First-principles data

When YTa2Ga4 (space group I4/mmm) is calculated with DFT-r2SCAN, the plasma frequency is 3.65 eV, the rms Fermi velocity is 5.07 ×10⁵ m/s, the resistivity times mean free path is 19.7 ×10⁻¹⁶ Ω m², the lowest plasma frequency is 3.37 eV, the highest plasma frequency is 4.14 eV and the resistivity times mean free path along best axis is 16.5 ×10⁻¹⁶ Ω m².